Fe (iron) [Im3̄m], in shear on (110) along [1-10], other stresses relaxed
functional: DFT (PBEsol)
μ_tot per 1-atom cell (shear strain γ = 0%): 2.1 μ_B
μ_tot per 1-atom cell (shear strain γ = 1.4%): 2.1 μ_B
μ_tot per 1-atom cell (shear strain γ = 3.5%): 2.1 μ_B
μ_tot per 1-atom cell (shear strain γ = 7%): 2.1 μ_B
μ_tot per 1-atom cell (shear strain γ = 10.5%): 2.12 μ_B
μ_tot per 1-atom cell (shear strain γ = 14%): 2.14 μ_B

AlN [P63mc], ordered alloy with Fe on 1 of 8 Al sites, wurtzite structure, neutral Al7FeN8 cell of symmetry P3m1, in tension along [0001], other stresses relaxed
functional: r2SCAN meta-GGA
magnetic moment per 16-atom cell at 12.5% tensile strain: 5 μ_B
magnetic moment per 16-atom cell at 15% tensile strain: 5 μ_B
magnetic moment per 16-atom cell at 17.5% tensile strain: 5 μ_B

Co [P63/mmc], under a constant hydrostatic tension of 2 GPa, in tension along [2-1-10], other stresses relaxed, stress and strain counted from the hydrostatic state
functional: DFT (PBEsol)
magnetic moment per 2-atom cell at 8.4% tensile strain: 3.23 μ_B
magnetic moment per 2-atom cell at 10% tensile strain: 3.25 μ_B